Simulation summary

Task: estimate the optB88-vdW result for Cs2TiBr4Cl2 (I4/mmm).
Answer: lowest optical phonon frequency at Γ (imaginary shown as negative) 41.47 cm-1

Q: What does DFT-PBEsol give for ZrTiPbO2 (Cmcm)?
A: The lowest optical phonon frequency at Γ (imaginary shown as negative) is 72.62 cm-1.

Q: What does DFT-PBEsol give for Lu6In3PN2 (C2/m)?
A: The lowest optical phonon frequency at Γ (imaginary shown as negative) is 62.10 cm-1.

Q: What does DFT-r2SCAN give for BaSi2 (P6/mmm) (uniaxial strain ∥ [11-20]: -0.5%)?
A: The lowest optical phonon frequency at Γ (imaginary shown as negative) is -91.30 cm-1.

Task: estimate the PET-OMAD-S (machine-learned potential) result for ZrOTe (P4/nmm).
Answer: lowest optical phonon frequency at Γ (imaginary shown as negative) 66.31 cm-1

Task: estimate the PET-OMAD-S (machine-learned potential) result for ScHf2Ir3 (P4/mmm).
Answer: lowest optical phonon frequency at Γ (imaginary shown as negative) 59.75 cm-1

Q: What does DFT-HSE06 give for LaRu2In2B (P4/mmm)?
A: The lowest optical phonon frequency at Γ (imaginary shown as negative) is 58.78 cm-1.

Q: What does SG4 give for TaPt (Pmma)?
A: The lowest optical phonon frequency at Γ (imaginary shown as negative) is 68.30 cm-1.

Q: What does MACE-MPA-0 (machine-learned potential) give for Zr2CuAs4 (P-4m2) (biaxially strained by +1.5% in the (001) plane, cell otherwise fixed)?
A: The lowest optical phonon frequency at Γ (imaginary shown as negative) is 80.66 cm-1.

Task: estimate the PET-OMAD-S (machine-learned potential) result for Sr2Zn2Sb2O (P63/mmc).
Answer: lowest optical phonon frequency at Γ (imaginary shown as negative) 39.22 cm-1, isotropic average of the lattice thermal conductivity tensor at 300 K 2.623 W/mK, lattice contribution to the thermal conductivity normal to the c axis at 300 K 2.640 W/mK, c-axis lattice thermal conductivity at 300 K 2.589 W/mK and average κL at 300 K (isotopically pure) 2.641 W/mK

Task: estimate the rigid-ion Morse (force field) result for BaSr2ZnSi2O8 (P-3m1).
Answer: lowest optical phonon frequency at Γ (imaginary shown as negative) 47.99 cm-1

Task: estimate the N12 result for ZrPd2 (I4/mmm).
Answer: lowest optical phonon frequency at Γ (imaginary shown as negative) 134.1 cm-1

Task: estimate the DFT (LDA) result for NaCdIrH6 (F-43m).
Answer: lowest optical phonon frequency at Γ (imaginary shown as negative) 74.50 cm-1

Q: What does PET-OMAD-S (machine-learned potential) give for Ti3GaAl2 (Cmmm)?
A: The lowest optical phonon frequency at Γ (imaginary shown as negative) is 163.9 cm-1.

Task: estimate the DFT-PBEsol result for AlO (I4/mmm).
Answer: lowest optical phonon frequency at Γ (imaginary shown as negative) 266.0 cm-1

Q: What does DFT-PBEsol give for IrCu3 (Pm-3m)?
A: The lowest optical phonon frequency at Γ (imaginary shown as negative) is 150.7 cm-1, the λe-ph is 0.252 and the electronic MFP λe (T = 300 K) is 8.621 nm.

Task: estimate the DFT-PBEsol result for Ag5Sn2 (P4/mmm).
Answer: lowest optical phonon frequency at Γ (imaginary shown as negative) 67.01 cm-1

Task: estimate the PBEsol+SOC result for WO3 (Pm-3m).
Answer: lowest optical phonon frequency at Γ (imaginary shown as negative) -275.5 cm-1

Task: estimate the DFT-PBEsol result for Ga2AlP2As (Imm2) (biaxially strained by +3% in the (010) plane, cell otherwise fixed).
Answer: lowest optical phonon frequency at Γ (imaginary shown as negative) 97.36 cm-1

Q: What does PET-MAD-S 1.6 (machine-learned potential) give for ZrCu4Al (F-43m)?
A: The lowest optical phonon frequency at Γ (imaginary shown as negative) is 102.7 cm-1.

Q: What does MACE-MPA-0 (machine-learned potential) give for Rh5Ni (P4/mmm) (under uniaxial strain of +2% in the [001] direction, other dimensions fixed)?
A: The lowest optical phonon frequency at Γ (imaginary shown as negative) is 87.91 cm-1.

Q: What does DFT-PBEsol give for BeZnSeTe (R3m) (uniaxial strain ∥ [1-100]: +4.5%)?
A: The lowest optical phonon frequency at Γ (imaginary shown as negative) is 59.52 cm-1.

Task: estimate the r2SCAN+rVV10 result for MoV2S4Se2 (P-3m1) (remark: doubtful).
Answer: lowest optical phonon frequency at Γ (imaginary shown as negative) 27.34 cm-1

Q: What does HSE12s give for TaIr (P4/mmm)?
A: The lowest optical phonon frequency at Γ (imaginary shown as negative) is 127.4 cm-1.